Calculated properties

PBEsol predicts that tetragonal YNiSi (No. 109) (wavelength: 633, thickness: 10) has a b* of 21, a chroma of 22, a solar absorptivity of a planar surface of 40 %, a visible light transmittance of a film 10 nm thick of 41 %, a bandwidth of hyperbolic dispersion of 0.00 eV and a difference in reflectivity between polarization directions at a wavelength of 633 nm of 18 points. PBEsol predicts that cubic MgPd$_{2}$Pb (No. 225) (wavelength: 633, thickness: 10) has a b* of -14, a chroma of 14, a solar absorptivity of a planar surface of 37 %, a visible light transmittance of a film 10 nm thick of 42 %, a bandwidth of hyperbolic dispersion of 0.00 eV and a difference in reflectivity between polarization directions at a wavelength of 633 nm of 0 points. r2SCAN predicts that tetragonal NbTe$_{4}$ (No. 124) (wavelength: 633, thickness: 10) has a b* of 0.00, a chroma of 1, a solar absorptivity of a planar surface of 56 %, a visible light transmittance of a film 10 nm thick of 25 %, a bandwidth of hyperbolic dispersion of 0.00 eV and a difference in reflectivity between polarization directions at a wavelength of 633 nm of 17 points. PBEsol gives 2H-NbS2 (P63/mmc) (wavelength: 633, thickness: 10) a b* of -13, a chroma of 13, a solar absorptivity of a planar surface of 67 %, a visible light transmittance of a film 10 nm thick of 63 %, a bandwidth of hyperbolic dispersion of 0.00 eV and a difference in reflectivity between polarization directions at a wavelength of 633 nm of 3 points.